Calculated properties

HSE06 run on tetragonal BaZrCo2 [P4/mmm] finished: electronic DOS in a window of about ±0.2 eV centered on the Fermi energy = 0.640 states/eV per atom, DOS spin polarization near EF = 10.35 %, polycrystalline shear modulus in the Voigt-Reuss-Hill approximation = 31.28 GPa, E_Hill = 77.43 GPa, elastic constant C11 = 96.74 GPa, elastic constant C12 = 32.80 GPa
PBEsol run on tetragonal RhCoPd2As2 [P-4m2] (remark: without LO-TO splitting) finished: highest phonon wavenumber at q = 0 (without LO–TO splitting) = 302 cm^-1
MACE-MPA-0 (machine-learned potential) run on rhombohedral ordered In0.2Ga0.8P [R3m], +2% uniaxial strain along [0001] finished: atomic volume = 22 Å³ per atom
SevenNet-l3i5 (machine-learned potential) run on hexagonal Hf2GeN [P63/mmc], +2.4% biaxial strain in the (0001) plane finished: total energy per atom referenced to zero strain = 11.43 meV atom⁻¹, half-trace of the in-plane stress tensor (compression negative) = 4.976 GPa